Calculated properties

r2SCAN predicts that a neutral tin interstitial in Cu6SnO8 (space group No. 225) (30-atom host supercell) has a largest shift of a host atom of 0.044 Å.